Formula & Case & Method & Remark & Isotropic ²⁹Si hyperfine parameter A_iso [MHz] & Anisotropic HF interaction constant b for ²⁹Si (defined by A∥ = a + 2b) [MHz] \\
\hline
Si-I & interstitial Cd atom, charge +1, spin 1/2, about Td symmetry, nucleus: Si with 4 Si at 2.35 to 2.36 Å, 4.72 Å from the atom with the most spin, mean of 4 alike & DD-PBE0 on HSE06 geometries & this charge is never the stable one; probably depends on the cell's size; the isotropic part lacks core polarization & -18.5 & -0.26 \\